Computed values

We ran HSE06 hybrid DFT on intermetallic Mn5Ga2Sn [I-4m2] (remark: not the ground state) and found that its calculated band gap is 0.0 eV.

When intermetallic MnGaAl3 [Imma] ((001) biaxial strain, ε = +1.5%) is calculated with PET-OMat-S (machine-learned potential), the volume is 16 Å³ per atom.

We ran HSE12s on rubidium mercury thallium chloride (RbHgTlCl6) [P312] (keeping the CsHgTlCl6 lattice) and found that its mean electron effective mass is 0.84 electron masses.

We ran r2SCAN meta-GGA on BaAg2GeS3Se [P21] ((100) biaxial strain, ε = -1%) and found that its volume is 25 Å³ per atom.